Computed values

Calculations on an In atom (neighbours O at 2.10, 2.10, 2.19, 2.21, 2.22 and 2.35 Å; nearest metal In at 3.23 Å; 4.65 Å from the defect) at an O vacancy holding one H (charge 0; as H on metal; the missing O was bonded to 2 In and 1 Zn; nearest metals In at 1.9 Å, In at 2.3 Å, Zn at 2.4 Å, In at 3.2 Å and Zn at 3.3 Å) in amorphous InGaZnO4 of low density (5.53 g/cm³) with LAK on r²SCAN geometries (remark: not checked against measurements; a learned potential made the glass; the isotropic part lacks core polarization; this form is never the stable one in HSE06) yield a ¹¹⁵In isotropic hyperfine coupling constant of 62.5 MHz, a ¹¹⁵In hyperfine coupling tensor principal component (smallest in magnitude) of 61.2 MHz, a ¹¹⁵In hyperfine coupling tensor principal component (intermediate in magnitude) of 62.0 MHz and a principal hyperfine parameter Aii of ¹¹⁵In (largest in magnitude) of 64.2 MHz.